With B3LYP-D4/C-PCM, we obtain for the second intermediate in the aqueous cleavage of the Hf-N bond of Hf(OH)3-NH2 (a cluster model of the oxidised surface of a nitride of Hf) by H2O2 (keeping its O-O bond) (3 further explicit waters, etchant at 1 mol/L, a path on which the metal first binds the new group; at this point: with the bond whole and a new group other than water on the metal) a Hf-N distance (bond to the leaving group) of 2.401 Å.

With ωB97M-V//ωB97X-D3(BJ), we obtain for the CCl2Br + I⁻ channel of DEA to gaseous CCl2BrI (remark: not checked against measurements) a thermochemical threshold energy at 0 K of -1.35 eV.

Calculations on aqueous [WO2(C4H3O6)(OH)(H2O)]²⁻ (distorted octahedral, singlet, ligand bound by 1 alcohol O and 1 carboxyl O, protonated at alcohol O; ligand, in any protonation state: L-tartrate) with B3LYP-D4/C-PCM with no outer waters yield a O-H bond length of the most positive H of 0.970 Å, a zero-point energy of 327.9 kJ/mol and a coordination number of W of 6.

With PBE0-D3(BJ)//ωB97X-D3(BJ), we obtain for the gas-phase ion-pair formation e⁻ + TaCl5(NMe3) → TaCl4(NMe3)⁺ + Cl⁻ + e⁻ (remark: not checked against measurements) a thermochemical threshold energy at 0 K of 6.46 eV.

With HSE06 on r2SCAN geometries, we obtain for an O atom (bonded to 1 In and 2 Ga; 3.16 Å from the defect) at an O vacancy (charge +2; the missing O was bonded to 1 In, 1 Ga and 1 Zn; nearest metals Ga at 2.2 Å, In at 2.3 Å, Zn at 2.3 Å, Zn at 2.7 Å and Zn at 3.2 Å) in a-InGaZnO4 model prepared by cooling at 3 K/ps (remark: such values missed their lab check; a learned potential made the glass) a quadrupole coupling C_Q of ¹⁷O of 5.14 MHz.

Calculations on the gas-phase dissociative electron attachment e⁻ + SiMe(OSiH3) → Si(OSiH3)⁻ + CH3 with PBE0-D3(BJ)//ωB97X-D3(BJ) (remark: not checked against measurements) yield a thermochemical threshold energy at 0 K of 2.20 eV.

Calculations on 4H-SiC (P63mc) with Al on 2.78% of the Si sites (1.3×10²¹ cm⁻³) (periodic array of neutral dopants, site beside 4 C (hexagonal), at the undoped r2SCAN lattice, site symmetry 3m, no spin-orbit coupling) with r²SCAN (remark: the same calculation in HSE06 missed its lab check; another form is close in energy, and other methods may prefer it) yield an optical effective mass of the holes of 1.17 m_e and a unscreened plasma energy of 1.26 eV.

Calculations on polar orthorhombic (Pca21) ZrO2 with Yb on 12.5% of the cation sites and compensating vacancies on 3.12% of the O sites (σ = 0, Zr28Yb4O62 SQS (one configuration), lowest path found for P reversal of 32 f.u., no constraint on the path) with r²SCAN (remark: not checked against measurements) yield a switching barrier of 5.1 meV per formula unit.

Calculations on oxygen vacancy in 1:1:2 amorphous In-Ga-Zn oxide (In:Ga:Zn cation ratio) (realization no. 7 of the 162-atom cell) with r2SCAN + transition-state theory (remark: a learned potential made the glass; not checked against measurements; corrected for the glass's own relaxation) yield a log10 of the defect's diffusivity in cm²/s (charge +2, at 100 °C) of -20.5, a log10 of the defect's diffusivity in cm²/s (charge +2, at 200 °C) of -16.6, a log10 of the defect's diffusivity in cm²/s (charge +2, at 300 °C) of -14.1 and a log10 of the defect's diffusivity in cm²/s (charge +2, at 400 °C) of -12.4.

Calculations on gaseous Et2S2 (name: diethyl disulfide) with ωB97M-V//ωB97X-D3(BJ) yield a S 3p share of the orbital emptied by vertical ionization of 85 %, a C 2p share of the orbital emptied by vertical ionization of 8 % and a root-mean-square radius of the orbital emptied by vertical ionization of 1.8 Å.

With r2SCAN + a Boltzmann size-effect model, we obtain for FeB-type TiSi (single-crystalline, (100) top surface, in-plane current with I ⟂ [010], specularity parameter p = 0 at all surfaces) (remark: not checked against measurements; its bulk resistivity comes from a calculation that missed its lab check) a thin-film resistivity at 295 K (5 nm thick) of 45.4 μΩ cm, a thin-film resistivity at 295 K (10 nm thick) of 33.7 μΩ cm and a thin-film resistivity at 295 K (20 nm thick) of 27.1 μΩ cm.

Calculations on (Lu + F)-doped rutile TiO2 (8-f.u. cell, 1 Ti replaced with Lu, 1 O replaced with F) (most stable configuration found, fully relaxed cell, orthorhombic Imm2) with r2SCAN+rVV10 (remark: not checked against measurements) yield a mean bond length of Lu of 2.135 Å, a shortest bond of Lu of 2.102 Å, an effective coordination number of Lu of 6, a largest displacement of Lu from its ideal site of 0.07 Å, a mean bond length of Ti of 1.945 Å and a shortest bond of Ti of 1.790 Å.

Calculations on 2H-MoS2 (P63/mmc) with Re on 12.5% of the Mo sites (2.3×10²¹ cm⁻³) (bulk layered crystal, periodic array of neutral dopants, at the undoped r2SCAN+rVV10 lattice, no spin-orbit coupling) with HSE06 on r2SCAN+rVV10 geometries (remark: not checked against measurements) yield an energy of the conduction valley at K relative to the band edge (undoped host) of 0.002 eV.

With r2SCAN with semicore states, we obtain for an In atom (bonded to 5 O at 2.08 to 2.31 Å) in amorphous oxide with a metal composition of In:Ga:Zn = 1:1:4 (sample 2, generated by quenching, no defect introduced) (remark: such values missed their lab check, which had only other elements; a learned potential made the glass) a quadrupole coupling C_Q of ¹¹⁵In of -234 MHz.

With DD-r2SCAN, we obtain for the complex formed by a silicon substitutional on hafnium and an oxygen vacancy (Si_Hf–V_O) in HfZrO4 (Pc, #7) (ordered phase of the alloy, minimum-energy defect configuration at each q) (remark: not checked against measurements) a relaxation volume (charge +2, Fermi level at the valence band top) of -3.3 Å³, a relaxation volume (charge +2, Fermi level at the conduction band bottom) of 1.0 Å³, a slope of the formation energy with tensile biaxial strain in the (001) plane (charge +2, Fermi level at the valence band top) of 67 meV/% and a slope of the formation energy with tensile strain under uniaxial stress along [100] (charge +2, Fermi level at the valence band top) of -30 meV/%.

With r2SCAN ΔSCF on r2SCAN+rVV10 geometries, we obtain for a C atom (in C6H16NSi; bonded to 3 H and C; one of 4 alike) of reacted SiH3(NiPr2) (split into C6H16NSi (on O) and H (on Mo)) on O(2×1)/Mo(110) with threefold-hollow adsorption at θ_O = 0.5 (adsorption density 0.89 nm⁻²) (remark: its lab check passed, but had no case like this; other products may be lower; the hole is probably overscreened in this small cell) a core-level C 1s binding energy (from the Fermi level, calibrated to one measured line) of 285.34 eV.